Formula & Symmetry & Functional & Result \\
\hline
La₂Co₃RhAs₄ & P4̄m2 & r²SCAN & mean Bader atomic volume of lanthanum 20.0 Å3; mean Bader atomic volume of cobalt 13.0 Å3; mean Bader atomic volume of rhodium 18.2 Å3; mean Bader atomic volume of arsenic 18.6 Å3 \\
Sc₃Pd₄Cd & R3̄m & r²SCAN & mean Bader atomic volume of scandium 10.6 Å3; mean Bader atomic volume of palladium 22.6 Å3; mean Bader atomic volume of cadmium 18.0 Å3 \\
Li₂Pd₃B & P4₃32 & r²SCAN & mean Bader atomic volume of lithium 3.5 Å3; mean Bader atomic volume of palladium 21.1 Å3; mean Bader atomic volume of boron 7.4 Å3 \\
Mn2NiPd6 & Fmmm & r²SCAN & mean Bader atomic volume of manganese 10.6 Å3; mean Bader atomic volume of nickel 11.6 Å3; mean Bader atomic volume of palladium 16.1 Å3 \\
AgHfSi₂O₇ & C2 & r²SCAN & mean Bader atomic volume of silver 16.1 Å3; mean Bader atomic volume of hafnium 10.0 Å3; mean Bader atomic volume of silicon 2.8 Å3; mean Bader atomic volume of oxygen 14.7 Å3 \\
V5Si3 & I4/mcm & r²SCAN & mean Bader atomic volume of vanadium 10.6 Å3; mean Bader atomic volume of silicon 16.6 Å3 \\
CaSn₂P₂ & R3̄m & r²SCAN+rVV10 & mean Bader atomic volume of calcium 13.9 Å3; mean Bader atomic volume of tin 24.0 Å3; mean Bader atomic volume of phosphorus 29.6 Å3 \\
VRhPt₆ & P4/mmm & r²SCAN & mean Bader atomic volume of vanadium 8.9 Å3; mean Bader atomic volume of rhodium 13.7 Å3; mean Bader atomic volume of platinum 16.0 Å3 \\
C₂₈H₃₆S₂ & P1̄ & r²SCAN+rVV10 & mean Bader atomic volume of carbon 9.3 Å3; mean Bader atomic volume of hydrogen 6.6 Å3; mean Bader atomic volume of sulfur 26.2 Å3 \\
MgRu2Ga2 & P4/mbm & r²SCAN & mean Bader atomic volume of magnesium 5.7 Å3; mean Bader atomic volume of ruthenium 20.4 Å3; mean Bader atomic volume of gallium 13.5 Å3 \\
Hf4RhIn & P4/mmm & r²SCAN & mean Bader atomic volume of hafnium 18.5 Å3; mean Bader atomic volume of rhodium 22.4 Å3; mean Bader atomic volume of indium 25.9 Å3 \\
CuInHfTe3 & Pnma & r²SCAN+rVV10 & mean Bader atomic volume of copper 14.9 Å3; mean Bader atomic volume of indium 27.4 Å3; mean Bader atomic volume of hafnium 14.9 Å3; mean Bader atomic volume of tellurium 36.7 Å3 \\